First-principles data

According to PBEsol ΔSCF on r2SCAN geometries, a Mg atom occupying a Ga lattice site next to H at an interstitial site in beta-gallium(III) oxide (C2/m) (charge 0, on the Ga site with 6 O at 1.94 to 2.07 Å, atom: O with 2 Ga at 1.80 to 1.91 Å and 1 Mg at 2.00 Å, 2.0 Å from the defect) (remark: such values missed their lab check) has an O 1s core-level shift relative to the same site in the perfect crystal of -0.55 eV and an O 1s core-level binding energy shift relative to the average over O sites in the perfect crystal of -0.77 eV. According to PBEsol ΔSCF on r2SCAN geometries, a W atom occupying a Ge lattice site in rutile germania (charge +2, atom: O with 1 W at 1.90 Å and 2 Ge at 1.95 to 1.98 Å, 1.9 Å from the defect) (remark: such values missed their lab check; less sure, as charge may have moved towards the hole) has an O 1s core-level shift relative to the perfect crystal of 0.97 eV.